At the MACE-MPA-0 (machine-learned potential) level, LaSm3N4 [Pm-3m] (remark: doubtful: the cell and its end members may not have kept one structure) shows an energy of mixing from SmN and LaN in the Fm-3m structure of 25.24 meV/atom.